First-principles data

| Formula | Space group | System | Functional | Remark | Result |
|---|---|---|---|---|---|
| BaS$_3$ | P-42$_1$m | (101) surface | r²SCAN+rVV10 | - | ionisation energy 4.60 eV |
| Ag$_7$SeS$_3$ | Cm | (021) surface | DFT-r2SCAN | perhaps lowered by a distortion | E$_{surf}$ 0.29 J/m² |
| InTl$_3$S$_2$ | P3m1 | - | r²SCAN+rVV10 | - | modulus of rigidity (G) 10 GPa; Young's modulus of elasticity 26 GPa |
| CrTi7(CO3)16 | P-1 | (-111) surface | DFT-r2SCAN | - | E$_{surf}$ 0.49 J/m² |
| NiCu$_2$SiO$_5$ | C2/m | gap: HSE06, wavelength: 589, thickness: 500 | r²SCAN+U with independent particles and HSE06's gap | - | spread in the absorption edge across light polarizations 0.10 eV; α(589 nm) 0.00 per μm; theoretical maximum solar cell efficiency for a film 500 nm thick 0.8 %; IPA optical dielectric constant 3.62; Abbe number 18.8 |
| Ta$_4$NaO$_8$ | Cm | neutral missing O atom, in the oxygen-rich limit | DFT-r2SCAN | - | formation energy E$_f$ 6.08 eV |
| BeZnSe$_2$ | I-42d | (110) surface | the study of adsorption in HSE06 (starting from r²SCAN+rVV10's structures) | - | hybrid-DFT (HSE06) adsorption energy for *O 1.53 eV; hybrid-DFT (HSE06) adsorption energy for *S 0.86 eV; E$_{ads}$(O) − E$_{ads}$(S) (HSE06) 0.68 eV |
| Cr4OsGaC2 | P-6m2 | neutral Ga vacancy | DFT-r2SCAN | - | ΔM$_{tot}$ per vacancy 0.65 μ_B |
| CuIn2AsS2 | I-4m2 | - | DFT-HSE06 | - | calculated direct band gap 0.67 eV |
| TiTeSe | P3m1 | - | r²SCAN+rVV10 | - | average volume per atom 24.9 Å^3/atom |
| Ag13Au3 | Amm2 | - | DFT-r2SCAN | - | K$_0$ 111 GPa |
| AgY$_3$N | Cmcm | neutral missing N atom, in the nitrogen-rich limit | DFT-r2SCAN | - | formation energy E$_f$ 3.82 eV |